Simulation summary

GaSb, on the lattice of InSb
functional: PBEsol+D3(BJ)
shear modulus (VRH average): 24.27 GPa
polycrystalline Young's modulus (Hill): 51.89 GPa
second-order elastic constant C11: 46.07 GPa
second-order elastic constant C12: 7.05 GPa
second-order elastic constant C44: 28.09 GPa
Voigt-Reuss-Hill Poisson ratio ν_VRH: 0.069
expt.: unstrained GaSb (sphalerite, F-43m): Young's modulus = 76 GPa; unstrained GaSb (zincblende, F-43m): shear modulus = 35.4 GPa (isotropic polycrystal average), Poisson's ratio = 0.31

B6AsSb5 in P3m1
functional: PET-OMat-S (machine-learned potential)
shear modulus (VRH average): 84.38 GPa
polycrystalline Young's modulus (Hill): 198.2 GPa
second-order elastic constant C11: 220.2 GPa
second-order elastic constant C12: 47.47 GPa
second-order elastic constant C13: 34.72 GPa
second-order elastic constant C33: 239.3 GPa

HfPtS2Se2 in Pm
functional: PBE+D3(BJ)
shear modulus (VRH average): 25.20 GPa
polycrystalline Young's modulus (Hill): 63.00 GPa
Voigt-Reuss-Hill Poisson ratio ν_VRH: 0.250
harmonic mean of the directional hole effective masses: 0.712 m₀

Cs2FeS2 in Ibam
functional: PET-OMat-S (machine-learned potential)
shear modulus (VRH average): 8.11 GPa
polycrystalline Young's modulus (Hill): 21.06 GPa
Voigt-Reuss-Hill Poisson ratio ν_VRH: 0.298
polycrystalline longitudinal sound velocity: 2.692 km/s
transverse wave speed cT in a polycrystalline solid: 1.443 km/s
Debye temperature from elastic constants: 149.8 K

CrMn2GaN in P42/mmc
functional: SevenNet-l3i5 (machine-learned potential)
shear modulus (VRH average): 71.29 GPa
polycrystalline Young's modulus (Hill): 193.9 GPa
maximum phonon frequency at Γ (simulation cell): 634.8 cm⁻¹
energy relative to the Pmm2 ordering: -4.656 meV/atom
Voigt-Reuss-Hill Poisson ratio ν_VRH: 0.360
polycrystalline longitudinal sound velocity: 6.641 km/s

zincblende Si0.5Ge0.5
functional: r²SCAN
shear modulus (VRH average): 63.19 GPa
polycrystalline Young's modulus (Hill): 152.2 GPa
second-order elastic constant C11: 149.2 GPa
second-order elastic constant C12: 54.07 GPa
second-order elastic constant C44: 76.40 GPa

beta-Co
functional: MEAM (force field)
shear modulus (VRH average): 88.48 GPa
polycrystalline Young's modulus (Hill): 230.6 GPa
energy with respect to the hexagonal close-packed structure: 3.62 meV/atom
Voigt-Reuss-Hill Poisson ratio ν_VRH: 0.303
polycrystalline longitudinal sound velocity: 5.946 km/s
transverse wave speed cT in a polycrystalline solid: 3.162 km/s
expt.: Young's modulus = 199.7 GPa (β (fcc), 298 K), Poisson's ratio = 0.337 (β (fcc), 298 K); Co (P63/mmc): shear modulus = 80 GPa (298 K), transverse speed of sound = 3.1 km/s (293 K); Co (hcp, P63/mmc): longitudinal speed of sound = 5730 m/s (293 K)

ordered SnS0.5Se0.5 in P4/mmm, on the lattice of Pb2SSe
functional: LDA
shear modulus (VRH average): 29.60 GPa
polycrystalline Young's modulus (Hill): 72.76 GPa
second-order elastic constant C11: 81.95 GPa
second-order elastic constant C12: 41.78 GPa
second-order elastic constant C13: 10.16 GPa
second-order elastic constant C33: 114.9 GPa